Simulation summary

At the r²SCAN+rVV10 level, the reaction O-SiH(NMe2)2* → O-SiH2(NMe2)* + MeN=CH2 (β-hydride elimination; following O-H* + SiH(NMe2)3 → O-SiH(NMe2)2* + HNMe2; the grafted Si is bonded to one O of the surface) on α-cristobalite SiO2(101) with 4.9 single Si-OH groups per nm² (cell cross-section 1.63 nm² parallel to the surface) shows a length of the new Si-H bond in the product of 1.49 Å.
At the LAK on r²SCAN geometries level, an O atom (bonded to 2 In and 2 Zn; 3.44 Å from the defect) at interstitial H (charge +1; as a hydroxyl; nearest metals In at 2.6 Å, In at 2.7 Å, Zn at 2.8 Å, Zn at 3.0 Å and In at 3.1 Å) in low-density a-InGaZnO4 model with ρ = 5.53 g·cm⁻³ (remark: such values missed their lab check; a learned potential made the glass; the sign means little, as η is near 1) shows a quadrupole coupling C_Q of ¹⁷O of -1.90 MHz.
At the r2SCAN level, a substitutional C impurity at the O site neighboring a substitutional Nb impurity at the Zr site in baddeleyite (ZrO2) (charge -1, at a 4-fold site of O, C1 symmetry, atom: the defect's C, with 1 Nb, 3 Zr and 3 O as neighbours) shows an on-site force constant (stiffest axis, with all other atoms held) of 30.2 eV/Å², an on-site force constant (middle axis, with all other atoms held) of 15.8 eV/Å² and an on-site force constant (softest axis, with all other atoms held) of 13.4 eV/Å².
At the RPBE level, the bcc Ta(110)/fcc Cu(111) interface (minimum-energy structure of 3 small models, bottom layer first, surface-cell ratio 10:14, strain ≤ 1.6%, close-packed rows misoriented by 9°, random exchange of about 25 at.% between the two interface planes) (remark: the same calculation in r2SCAN missed its lab check; the mixing is imposed, and needn't be stable) shows a work of adhesion (between the lower Ta and the upper Cu, including the energy of unmixing) of 2.32 J/m².
According to ωB97M-V//ωB97X-D3(BJ), the gas-phase dissociation Si(OH)(OEt)2⁻ → Si(OEt)2 + OH⁻ (remark: not checked against measurements) has a dissociation energy at 0 K of 3.05 eV.
According to r²SCAN with HSE06 band edges, a substitutional Si impurity at the N site in wurtzite AlN in P63mc (growth conditions chosen to minimise the dopant's formation energy, chemical potentials of 0 eV (Si) and -3.26 eV (N) referenced to the elements) (remark: not checked against measurements) has a formation energy with Fermi level at valence band top (charge +2) of 1.86 eV, a formation energy with Fermi level at valence band top (charge +1) of 3.61 eV and a formation energy with Fermi level at valence band top (charge -1) of 9.06 eV.
According to r²SCAN+rVV10, a freestanding (010)-oriented Hf0.5Zr0.5O2 thin film 6 cation layers thick, cut from the ferroelectric orthorhombic Pca2_1 phase (c is the polar axis, cation planes alternate between Hf and Zr, in-plane strain -3% (biaxial), nothing adsorbed) (remark: this method missed its lab check) has a change from the bulk in the spacing between cation layers 1 and 2 (counted from the surface, mean of both faces) of 10.1 %, a change from the bulk in the spacing between cation layers 2 and 3 (counted from the surface, mean of both faces) of -0.2 % and a change from the bulk in the spacing between cation layers 3 and 4 (counted from the surface, mean of both faces) of 0.2 %.
At the DD-PBE0 level, hydrogen interstitial defect in a-Ga-Zn-O, Ga/Zn = 5/1 (EF at CBM, ½H2 as reference state, 174-atom structure no. 8) (remark: a learned potential made the glass; not checked against measurements) shows a formation energy at the most stable site (charge +1) of 0.35 eV, a formation energy at the most stable site (charge -1, counting only the hydride at -1) of -0.24 eV and a formation energy at the most stable site (charge -1, as a hydroxyl beside two trapped electrons) of -0.34 eV.
According to PBEsol on rescaled r²SCAN geometries, fluorine trapped by the aluminum vacancy in cubic NiAl in Pm-3m (remark: not checked against measurements; the lone vacancy reconstructs, with one Ni atom moved from its own site to a site of Al) has a log10 of the vacancies per host atom needed to trap half of the F (100 °C) of -28.1, a log10 of the vacancies per host atom needed to trap half of the F (400 °C) of -15.8 and a log10 of the vacancies per host atom needed to trap half of the F (800 °C) of -10.1.
At the LC-ωPBE-D3(BJ)/SMD//B3LYP-D4 with no outer waters level, the aqueous conversion of [Cu(C2HO4)(H2O)2] (roughly seesaw, singlet, ligand bound by 2 carboxyl O, protonated at carboxyl O) to [Cu(C2HO4)(H2O)2] (T-shaped, singlet, ligand bound by 1 carboxyl O, protonated at carboxyl O) (ligand, in any protonation state: oxalate) (remark: not checked against measurements) shows a standard Gibbs energy change at 25 °C of 6.1 kJ/mol.
According to scalar-relativistic PBE0, an isolated pair of neutral Bi atoms (lowest electronic state found, classical scattering by the repulsive part of the potential, by centre-of-mass energy) (remark: not checked against measurements) has a momentum-transfer cross section (at 100 eV) of 6.56 Å², a momentum-transfer cross section (at 300 eV) of 4.39 Å², a momentum-transfer cross section (at 1000 eV) of 2.62 Å² and a momentum-transfer cross section (at 3000 eV) of 1.49 Å².
At the r²SCAN+rVV10 level, Cd-doped wurtzite ZnO with Cd on 4.17% of cation sites (cell relaxed to zero stress, single Zn46Cd2O48 SQS, all units switched together via the layered hexagonal phase) shows a volume per cation site (at the transition state) of 22.72 Å³, a c/a ratio (at the transition state) of 1.303 and a computed band gap (at the transition state) of 1.4 eV.